Within r2SCAN, Bi3ScMo2O12 (No. 15) is found to have a modulus of elasticity in shear of 38 GPa and a Young's modulus of 95 GPa.

MgGeO3 ilmenite was studied in r2SCAN, where its BTE-calculated LTC along the a axis at 300 K using r2SCAN equals 18.22 W/(m·K), its κ_lat,b (300 K, BTE, r2SCAN) equals 18.22 W/(m·K), its lattice thermal conductivity along the c axis at 300 K (BTE, r2SCAN) equals 14.44 W/(m·K), its r2SCAN BTE mean free path Λ_50 at 50% thermal conductivity accumulation at 300 K equals 68.4 nm, its r2SCAN-BTE orientationally averaged lattice thermal conductivity at 300 K in the isotopically pure limit equals 17.42 W/(m·K) and its 4-phonon to total scattering rate ratio for heat-carrying modes (phonon BTE, r2SCAN, 300 K) equals 2.8 %.

Within r2SCAN, the (111) face of Co3Pt8 (No. 12) is found to have a surface energy of 2.06 J/m^2.

Within r2SCAN, Ti4Ni3Ga (No. 166) (remark: the magnetic order is undecided) is found to have a magnetic moment of 0.00 μ_B/atom.

Within r2SCAN, the (10-14) face of LaWN3 (No. 161) is found to have a surface energy of 1.54 J/m^2.

Within r2SCAN, RbV4O10 (No. 12) is found to have a modulus of elasticity in shear of 34 GPa and a Young's modulus of 87 GPa.

The (001) face of CuCrSnS4 (No. 91) was studied in r2SCAN, where its surface energy equals 0.62 J/m^2.

The (201) face of MgAl (No. 123) was studied in r2SCAN+rVV10, where its surface energy equals 0.96 J/m^2.